Compound; System; Theory; ⟨dNN⟩ [Å]; Shortest bond length from Ta to its first coordination sphere [Å]; Longest center-to-vertex distance in the Ta coordination polyhedron [Å]
trirutile-type MgTa2O6; uniaxial strain ∥ [110]: +3%, transverse dimensions constant; HSE06 hybrid DFT; 1.991; 1.959; 2.032